Calculations on MgNbCo2 (P4/mmm) with hybrid DFT (HSE06) yield a calculated VBM–CBM gap of 0.00 eV.
With MS-PBEl, we obtain for a (110)-oriented Mg2PdBi surface (P4/mmm) (7.0 Å slab) a calculated VBM–CBM gap of 0.00 eV.
Calculations on a film with its surfaces parallel to the (100) planes of RuCuAl4 (ca. 12 Å thick, outermost aluminum exchanged for indium) with HISS yield a calculated VBM–CBM gap of 0.00 eV.
Calculations on the (100) face of CaTiF6 (calcium hexafluorotitanate) (C2/m) (12.3 Å slab) with HISS yield a calculated VBM–CBM gap of 7.86 eV.
Calculations on UCuGe (P-6m2) with DFT-LDA yield a calculated VBM–CBM gap of 0.00 eV.
With HISS, we obtain for a (010) film of TaPd6Cu5 (about 12 Å thick ({110} on the underlying tetragonal axes)) a calculated VBM–CBM gap of 0.00 eV.
With revTPSS, we obtain for ScTiGe (P4/nmm) a calculated VBM–CBM gap of 0.00 eV.
Calculations on a (100)-oriented YCuO3 surface (Pnma) (9.3 Å slab) with HSE12 yield a calculated VBM–CBM gap of 2.18 eV.